First-principles data

r²SCAN gives a Li_Mn center in MnFeCo2Ni4 intermetallic (P-4m2, tetragonal) (1 in 4) a substitutional energy of 1.03 eV.